According to r2SCAN+rVV10, Ag3 Ni2 Rh1 [#123] (cell parameters taken from RhNi2Zn3) has a magnetic moment per atom of 0.25 μB per atom.